DFT results

| Crystal | Symmetry | System | Method | Remark | Result |
|---|---|---|---|---|---|
| gaseous Ni(OH)(hfac)⁻ | - | doublet, anion of: (hexafluoroacetylacetonato)(hydroxo)nickel | ωB97X-D3(BJ) | - | shortest centre–ligand Ni–O bond distance 1.857 angstrom; largest Ni–O separation between centre and ligand 2.018 angstrom; θ$_{min}$(O–Ni–O) 89 deg; largest oxygen–nickel–oxygen bond angle 136 deg |
| polar orthorhombic (Pca21) Hf$_{0.5}$Zr$_{0.5}$O$_{2}$ with La on 3.12% of the cation sites and P on 3.12% of the cation sites | - | cell and ions relaxed to zero stress, single Hf$_{15}$Zr$_{15}$LaPO$_{64}$ SQS cell, single-domain state, 1 along the long axis, 3 along P measured from the fluorite phase | r²SCAN | not checked against measurements | elastic constant C$_{11}$ 314 GPa; elastic constant C$_{22}$ 356 GPa; elastic constant C$_{33}$ 356 GPa; elastic constant C$_{23}$ 132 GPa; elastic constant C$_{13}$ 105 GPa; elastic constant C$_{12}$ 123 GPa |
| glassy ZrF$_{4}$ | - | ligand transfer F* + Hhfac → hfac* + HF, which hands hfac to a top Zr atom (originally bonded to 6 F), 1.39 nm² slab cell | r2SCAN+rVV10 | not checked against measurements; one site of one small amorphous model | E$_{ads}$ before reaction (negative = bound) -1.27 eV; reaction energy to the adsorbed products, referenced to the separated reactants, excluding desorption -0.73 eV; reaction energy ΔE = E(separated products) − E(separated reactants), lowest-energy surface structure found -0.29 eV |
| reaction MoBr4(g) + Si3H8(g) → MoSi2(s) + SiBr4(g) + 4 H2(g) | - | - | ωB97M-V with measured sublimation enthalpies and rev-vdW-DF2's formation energy of the solid | this method missed its lab check | ΔH$_{rxn}$(298 K) -5.31 eV |
| Ti2N | P42/mnm | Zr migration by the vacancy mechanism, on Ti's site, paired with a vacancy of Ti | optB86b-vdW on r2SCAN geometries | the same calculation in r2SCAN missed its lab check | diffusion activation energy at constant vacancy concentration 2.12 eV |
| surface reaction SiFI₃(a) → SiI₃(a) + F(a) on the Si termination of HfSi(210) (unit cell axes b < c < a) | - | - | harmonic transition-state theory on optB88-vdW//rev-vdW-DF2 | the same calculation in rev-vdW-DF2 missed its lab check on barriers; an adsorbate has partly split; it probably has a faster way to split | log10 of the rate constant of the forward reaction in s⁻¹ at 200 °C -1.9; log10 of the rate constant of the forward reaction in s⁻¹ at 300 °C 0.6; log10 of the rate constant of the forward reaction in s⁻¹ at 400 °C 2.3; log₁₀(k_−1/s⁻¹), reverse step, per site with θ = 1 for each reacting adsorbate, T = 300 °C -4.7 |
| Ge-I | - | gallium–nitrogen defect pair (Ga$_{Ge}$–N$_{Ge}$), at the measured lattice, charge -1, spin 1/2, about C3v symmetry, nucleus: Ge with 4 Ge at 2.45 to 2.46 Å, 9.67 Å from the atom with the most spin, mean of 3 alike | PBEsol on HSE06 geometries | the cell is far too small for this state; sensitive to the k-mesh | integrated spin magnetization in the atom's Voronoi volume 0.005 electrons |
| LaF$_{3}$(0001) | - | ligand transfer F* + MoO2Cl2 → Cl* + MoO2FCl, which hands Cl to a top La atom (originally bonded to 9 F), 1.33 nm² slab cell | ωB97M-V//r2SCAN+rVV10 | not checked against measurements | relative energy of the most stable bound configuration found, referenced to the separated reactants -1.62 eV |